First-principles data

HfPt$_3$S$_8$ (hafnium platinum sulfide) (C2/m, no. 12), 2D form, 2 monolayers | HSE06+D3 | cleaving energy 0.26 J/m²
MgZr$_2$Pt intermetallic (P4mm, no. 99), (110) facet, 11.7 Å thick layer | EAM (force field) | surface energy σ 1.42 J/m²
Ca$_2$Ir$_4$ZnGa$_3$ intermetallic (P$\bar{4}$m2, no. 115), neutral Ir antisite on the Zn site, 40-atom host supercell, chemical potentials taken from the elemental phases | vdW-DF-cx (remark: doubtful: it includes the strain energy of another functional's geometry) | ΔE$_f$ 1.28 eV
Ni3PdGe4 (Cc) | MACE-MPA-0 (machine-learned potential) | isotropic aggregate V$_S$ 2.376 km/s | Debye temperature from elastic wave velocities 325.5 K
BaLaNO(11$\bar{2}$0) surface (R3m, no. 160), 9.4 Å thick layer | PBEsol+D3 | theoretical E$_{gap}$ 0.90 eV
Cd5ZnSe5Te (P1), As substituting for Se (site 2 of 5), 1 in 10 | PBEsol | ΔE$_{sub}$ 1.90 eV
BaZrSiO$_5$ (C2/c, no. 15), neutral H at an interstitial site, supercell of 32 atoms | DD-RSH-CAM (remark: doubtful: differences from other cells or methods may come from unequal k-meshes, smearings or other settings) | max. atomic spin moment m$_s$ 0.557 Bohr magnetons
TaMo intermetallic (C2/m, no. 12), (010) facet, 9.0 Å thick layer | PBEsol | DOS within ~0.2 eV of E$_F$ 0.856 states/eV per atom
InBi (P-6m2), (11-20) surface, 12.0 Å film | HSE06 | DOS within ~0.2 eV of E$_F$ 0.542 states/eV per atom
TiMo$_2$Al intermetallic (F$\bar{4}$3m, no. 216), (110) facet, 11.0 Å thick layer | EAM (force field) | surface energy σ 1.53 J/m²
La$_6$CO$_5$(010) surface (C2/m, no. 12), 16.4 Å thick layer | MACE-MPA-0 (machine-learned potential) | surface energy σ 0.82 J/m²
Ni$_2$Sn$_2$Sb (nickel tin antimonide) (P$\bar{1}$, no. 2), Bi substituting for Sb, substitution level 1/6 | BEEF-vdW (remark: doubtful: it includes the strain energy of another functional's geometry) | ΔE$_{sub}$ 0.45 eV
ordered In$_{0.75}$Ga$_{0.25}$Se$_{0.75}$S$_{0.25}$, neutral Se-site vacancy (site 3 of 3) in a sheet, supercell of 32 atoms | HSE06 (remark: doubtful) | ionization potential 5.95 eV
ordered ZnGeTe$_{0.5}$Se$_{0.5}$ (Pm, no. 6) | HSE06 | V/N 21.7 A^3/atom
NbMo3S6Se2 (Pm), Sb substituting for Se (next to 1 Mo and 2 Nb), 1 in 4 | r2SCAN+D3(BJ) | ΔE$_{sub}$ 1.92 eV
ZrS2 (P21/m), (100) surface, 9.6 Å film | PBEsol | EA 4.99 eV